Computed values

1. Ag₃Rh(PO₄)₂ (space group C2/m): r²SCAN mean Bader basin volume (Ag) 17.6 Å³, mean Bader basin volume (Rh) 11.8 Å³, mean Bader basin volume (P) 2.8 Å³, mean Bader basin volume (O) 12.0 Å³
2. Ti₆SiN₄ (space group Cmcm): r²SCAN mean Bader basin volume (Ti) 9.1 Å³, mean Bader basin volume (Si) 21.4 Å³, mean Bader basin volume (N) 11.5 Å³
3. SrMg₃Pd₂ (space group P6/mmm): r²SCAN mean Bader basin volume (Sr) 21.8 Å³, mean Bader basin volume (Mg) 9.7 Å³, mean Bader basin volume (Pd) 40.5 Å³
4. Nb₆O₁₃ (space group C2/m): r²SCAN mean Bader basin volume (Nb) 10.4 Å³, mean Bader basin volume (O) 14.7 Å³